Compound	Space group	Theory	Result
trigonal BaRhRuO6	P312, no. 149	r²SCAN	average volume of barium atoms by Bader partitioning 25.5 Å³; average volume of rhodium atoms by Bader partitioning 10.7 Å³; average volume of ruthenium atoms by Bader partitioning 9.8 Å³; average volume of oxygen atoms by Bader partitioning 14.5 Å³
tetragonal Tl2CdGeSe4	I-42m, no. 121	r2SCAN+rVV10	electron density-of-states effective mass 0.55 m0; N_C (300 K) 1e+19 cm⁻³; energy difference between the first and second conduction bands 0.86 eV; effective mass (holes) 0.58 m0; valence-band density-of-states effective mass 0.80 m0; effective density of states in the valence band at 300 K 1.8e+19 cm⁻³
orthorhombic CuAl	Pmma, no. 51	r²SCAN	plasma frequency 5.71 eV; rms electron group velocity at E_F 9.71 ×10⁵ m/s; product of electrical resistivity ρ and carrier mean free path λ 15.7 ×10⁻¹⁶ Ω m²; lowest Drude plasma frequency 5.44 eV; Drude plasma energy (maximum over directions) 6.14 eV; product of bulk resistivity and mean free path (ρ_0λ) along the optimal axis 13.4 ×10⁻¹⁶ Ω m²
triclinic C30H32N2O8	P-1, no. 2	r2SCAN + SOC	energy separation of the spin-split valence bands 0.00 meV; k-linear spin-splitting coefficient of the valence band 0.00 eV Å; spin splitting Δ_CB 0.00 meV; conduction-band spin-splitting coefficient α 0.00 eV Å